First-principles data

[r²SCAN] cubic barium silicide, Nb atom occupying a Si lattice site (Nb(Si)), site fraction 1/16: substitution energy = 1.8 eV
[r2SCAN+D3(BJ)] beta-indium(II) selenide (space group P6₃/mmc, hexagonal), Sr atom occupying an In lattice site (Sr(In)), site fraction 1/16: substitution energy = -0.5 eV
[r²SCAN] tetragonal BiY₂O₂ (space group I4/mmm, tetragonal), Sn atom occupying a Bi lattice site (Sn(Bi)), site fraction 1/5: substitution energy = 0.6 eV
[PET-OMAD-S (machine-learned potential)] monoclinic Ga₂AgSc₂ (space group C2/m, monoclinic), Zr atom occupying a Sc lattice site (Zr(Sc)) (next to 4 Ag and 6 Ga), site fraction 1/12: substitution energy = 0.2 eV
[DFT-LDA] rhombohedral Mg₃CaC₄O₁₂ (space group R32, rhombohedral), P atom occupying an O lattice site (P(O)) (site 2 of 3), site fraction 1/24 (remark: doubtful: it includes the strain energy of another functional's geometry): substitution energy = 7.6 eV
[HSE] orthorhombic NiMgO₂ (space group Pmmm, orthorhombic), Mn atom occupying a Ni lattice site (Mn(Ni)), site fraction 1/8: substitution energy = -0.6 eV
[HSE] Y7Au2Te2 (space group Imm2), Ag substituting for Au, 1 in 6: substitution energy = 1.4 eV
[DFT-LDA] orthorhombic Al₃Ga₃PAs₅ (space group Pmm2, orthorhombic), Si atom occupying a Ga lattice site (Si(Ga)) (next to 3 As and 1 P), site fraction 1/6 (remark: doubtful): substitution energy = 1.3 eV
[r2SCAN+rVV10] trigonal GeBi₄Te₇ (space group P-3m1, trigonal), Cd atom occupying a Bi lattice site (Cd(Bi)) (site 2 of 2), site fraction 1/12: substitution energy = 0.3 eV
[DFT-LDA] zeta′-SnAu₅, Mo atom occupying a Sn lattice site (Mo(Sn)), site fraction 1/4 (remark: doubtful: it includes the strain energy of another functional's geometry): substitution energy = 1.8 eV
[r²SCAN] Mn5Si3-type Zr5Si3 (space group P63/mcm), Ag substituting for Zr (8-fold site), 1 in 20: substitution energy = 2.3 eV
[MACE-MPA-0 (machine-learned potential)] cubic V₂Nb (space group Fd-3m, cubic), Ti atom occupying a Nb lattice site (Ti(Nb)), site fraction 1/8: substitution energy = 0.5 eV
[DFT-LDA] cubic Li₃NbO₄ (trilithium niobate) (space group I-43m, cubic), Hf atom occupying a Nb lattice site (Hf(Nb)), site fraction 1/4 (remark: doubtful: it includes the strain energy of another functional's geometry): substitution energy = 0.9 eV
[AM05] Sr2SnO4 (space group P42/ncm), Hf substituting for Sn, 1 in 4 (remark: doubtful: it includes the strain energy of another functional's geometry): substitution energy = -5.5 eV
[rev-vdW-DF2] hexagonal Mo₃NbSe₈ (space group P-6m2, hexagonal), S atom occupying a Se lattice site (S(Se)) (site 2 of 4), site fraction 1/24: substitution energy = -0.5 eV
[r²SCAN] InGaZnO4 (space group R3m), Ir substituting for Ga, 1 in 4: substitution energy = 6.0 eV